Calculated properties

When Li5GaO4 (Pmmn, no. 59) is calculated with r²SCAN, the enthalpy of formation is -2.09 eV/atom.
We ran r²SCAN on Li3GaAs2 (Ibam) and found that its enthalpy of formation is -0.67 eV/atom.
When Bi2Ta6O19 (P63/mcm, no. 193) is calculated with r²SCAN, the enthalpy of formation is -2.65 eV/atom.
When HoPSe4 (P-1) is calculated with r²SCAN+rVV10, the enthalpy of formation is -0.98 eV/atom.
When Ca2MnRhO6 (C2/m) is calculated with r²SCAN+U, the enthalpy of formation is -2.22 eV/atom.
When NaZn2(HPO4)(PO4) (P-1, no. 2) is calculated with r²SCAN, the enthalpy of formation is -2.13 eV/atom.
We ran r²SCAN on VZnSn4 (P4/mcc) and found that its enthalpy of formation is 0.10 eV/atom.
When ReP2O7 (P-1, no. 2) is calculated with r²SCAN, the enthalpy of formation is -2.08 eV/atom.
We ran r²SCAN on Cs2LiAlH6 (P-3m1, no. 164) and found that its enthalpy of formation is -0.38 eV/atom.
When CsSrNdBr6 (P-31c) is calculated with r²SCAN+rVV10, the enthalpy of formation is -2.19 eV/atom.
When Ni2Rh (Cmcm, no. 63) is calculated with r²SCAN, the enthalpy of formation is 0.01 eV/atom.
When YSc5Pd4 (P4/mmm) is calculated with r²SCAN, the enthalpy of formation is -0.70 eV/atom.
We ran r²SCAN+rVV10 on Fr4AgBr3 (Cmmm, no. 65) and found that its enthalpy of formation is -1.38 eV/atom.
We ran r²SCAN on Pd3PtAl4 (R3) and found that its enthalpy of formation is -0.98 eV/atom.
When Sc2TiIn (Ama2, no. 40) is calculated with r²SCAN, the enthalpy of formation is -0.30 eV/atom.
When Y6AlS3 (P21/m) is calculated with r²SCAN+rVV10, the enthalpy of formation is -1.45 eV/atom.
We ran r²SCAN on La2Pd3Si2 (C2/m, no. 12) and found that its enthalpy of formation is -0.88 eV/atom.
We ran r²SCAN on Ti3WCu2 (P4/mmm, no. 123) and found that its enthalpy of formation is -0.05 eV/atom.
We ran r²SCAN on Ni6PdPt (P4/mmm, no. 123) and found that its enthalpy of formation is -0.03 eV/atom.
When C11H8BrN3O3 (P21, no. 4) is calculated with r²SCAN+rVV10, the enthalpy of formation is -0.07 eV/atom.
When Pt2ZrSi (Cmcm, no. 63) is calculated with r²SCAN, the enthalpy of formation is -1.14 eV/atom.
When LaPd4In2Sn (R-3m, no. 166) is calculated with r²SCAN, the enthalpy of formation is -0.64 eV/atom.
When Eu2Ni12P7 (P-6, no. 174) is calculated with r²SCAN, the enthalpy of formation is -0.73 eV/atom.
When Cs5Eu2F13 (C2/m, no. 12) is calculated with r²SCAN, the enthalpy of formation is -3.10 eV/atom.